Q: What does r2SCAN meta-GGA give for Mg2ZnCd2S5 (Imm2)?
A: The directional harmonic mean hole mass ⟨1/m_h*⟩⁻¹ is 0.667 m_0, the highest zone-center phonon frequency of the computed cell is 360.7 1/cm and the ΔE_mix vs. Imm2 Mg2Zn3S5 and Imm2 Mg2Cd3S5 is 2.027 meV per atom.

Q: What does GGA-PBEsol give for MgCdZn2Te4 (#8)?
A: The directional harmonic mean hole mass ⟨1/m_h*⟩⁻¹ is 0.225 m_0, the Voigt–Reuss–Hill shear modulus is 17.19 GPa, the E_VRH is 45.61 GPa, the highest zone-center phonon frequency of the computed cell is 260.1 1/cm, the ν_H is 0.327 and the longitudinal wave velocity of the polycrystalline aggregate is 3.564 km s⁻¹.

Task: estimate the TASK result for indium arsenate (#63).
Answer: directional harmonic mean hole mass ⟨1/m_h*⟩⁻¹ 1.711 m_0

Q: What does DFT-LDA give for GaAlSTe2 (#9)?
A: The directional harmonic mean hole mass ⟨1/m_h*⟩⁻¹ is 0.577 m_0.

Task: estimate the DFT-LDA result for Hf2ZrSnSe8 (#156) (remark: doubtful: the gap is so narrow that the bands may be inverted).
Answer: directional harmonic mean hole mass ⟨1/m_h*⟩⁻¹ 0.254 m_0

Q: What does r2SCAN+D3(BJ) give for BiAs3S6 (#11)?
A: The directional harmonic mean hole mass ⟨1/m_h*⟩⁻¹ is 0.800 m_0.

Task: estimate the TASK result for NaAsS2 (#9).
Answer: directional harmonic mean hole mass ⟨1/m_h*⟩⁻¹ 1.153 m_0

Task: estimate the r2SCAN meta-GGA result for Ba3SSe2 (P-3m1).
Answer: directional harmonic mean hole mass ⟨1/m_h*⟩⁻¹ 0.571 m_0, Voigt–Reuss–Hill shear modulus 23.82 GPa, E_VRH 59.81 GPa, elastic stiffness constant C11 70.63 GPa and elastic stiffness constant C12 22.47 GPa

Task: estimate the OFR2 result for Cs3RbAu2P2 (Pm).
Answer: directional harmonic mean hole mass ⟨1/m_h*⟩⁻¹ 1.043 m_0

Q: What does rev-vdW-DF2 give for LaH2Br (#166)?
A: The directional harmonic mean hole mass ⟨1/m_h*⟩⁻¹ is 0.605 m_0.

Task: estimate the optB88-vdW result for Ag2Hf2NbPO10 (C2) (remark: doubtful).
Answer: directional harmonic mean hole mass ⟨1/m_h*⟩⁻¹ 4.273 m_0

Q: What does optB88-vdW give for Cs2Y2MgZnSe6 (Amm2)?
A: The directional harmonic mean hole mass ⟨1/m_h*⟩⁻¹ is 0.557 m_0.